Calculated properties

When tetragonal W₂S₅O (No. 139) is calculated with PET-MAD-S 1.6 (machine-learned potential) (remark: doubtful: the cell and its end members may not have kept one structure), the energy of mixing from WO3 and WS3 in the Pm-3m structure is 66.37 meV/atom.